DFT results

| formula | space group | case | theory | remark | result |
|---|---|---|---|---|---|
| Ag2Hf2ScY | P-1, No. 2 | - | DFT (r2SCAN) | - | electronic DOS in a window of about ±0.4 eV centered on the Fermi energy 0.796 states/eV per atom; frequency of the highest optical mode at Γ in the computed cell 213.0 cm-1; E_mix (ref. ScHfAg and YHfAg, both Cmcm) 10.88 meV per atom |
| Al3N2P | P3m1, No. 156 | +4.5% [0001]/[11-20] shear strain | hybrid DFT (HSE06) | - | electronic DOS in a window of about ±0.4 eV centered on the Fermi energy 0.021 states/eV per atom; strain energy E_s 5.606 meV per atom; shear component of the stress tensor 3.005 GPa |
| HfMoN6Ti4 | P4/mmm, No. 123 | - | DFT (LDA) | - | electronic DOS in a window of about ±0.4 eV centered on the Fermi energy 0.484 states/eV per atom |
| GaInO2 | R-3m, No. 166 | - | DFT (r2SCAN) | - | electronic DOS in a window of about ±0.4 eV centered on the Fermi energy 0.040 states/eV per atom; frequency of the highest optical mode at Γ in the computed cell 639.2 cm-1 |
| MgO4Ru | Pnc2, No. 30 | -0.8% equibiaxial strain in (001) | DFT-PBEsol | - | electronic DOS in a window of about ±0.4 eV centered on the Fermi energy 0.617 states/eV per atom; strain energy E_s 0.933 meV per atom; average in-plane stress (tensile positive) -1.843 GPa |
| AgPd3 | C2/m, No. 12 | - | DFT (r2SCAN) | - | electronic DOS in a window of about ±0.4 eV centered on the Fermi energy 1.242 states/eV per atom; frequency of the highest optical mode at Γ in the computed cell 212.9 cm-1 |
| Co2HfMn2Si4Zr | C222, No. 21 | - | DFT-PBEsol | - | electronic DOS in a window of about ±0.4 eV centered on the Fermi energy 0.917 states/eV per atom; Hill shear modulus 85.88 GPa; E_Hill 224.8 GPa; frequency of the highest optical mode at Γ in the computed cell 495.6 cm-1; Voigt-Reuss-Hill Poisson ratio ν_VRH 0.309; longitudinal wave velocity of the polycrystalline aggregate 6.428 km/s |
| Al2B5N6P | R3m, No. 160 | - | optB88-vdW | - | electronic DOS in a window of about ±0.4 eV centered on the Fermi energy 0.034 states/eV per atom |
| CoTa5 | P2/m, No. 10 | - | DFT-PBEsol | doubtful: it relaxed to a cell whose proportions differ from the given one's by over 8% | electronic DOS in a window of about ±0.4 eV centered on the Fermi energy 0.822 states/eV per atom; spin polarization P close to the Fermi level 2.13 %; frequency of the highest optical mode at Γ in the computed cell 196.6 cm-1; maximum site-projected spin moment 0.683 μ_B |
| Hf3ZrB4 | Cm | - | DFT-PBEsol | - | electronic DOS in a window of about ±0.4 eV centered on the Fermi energy 0.573 states/eV per atom; Hill shear modulus 155.7 GPa; E_Hill 369.0 GPa; frequency of the highest optical mode at Γ in the computed cell 628.4 cm-1; E_mix (ref. HfB and ZrB, both Cmcm) 2.950 meV per atom; Voigt-Reuss-Hill Poisson ratio ν_VRH 0.185 |
| C2SiV2W | P63/mmc, No. 194 | cell parameters taken from WTi2C2Si | SCAN+rVV10 | - | electronic DOS in a window of about ±0.4 eV centered on the Fermi energy 0.805 states/eV per atom |
| Mo6As5P | P-62m | - | hybrid DFT (HSE06) | - | electronic DOS in a window of about ±0.4 eV centered on the Fermi energy 0.333 states/eV per atom |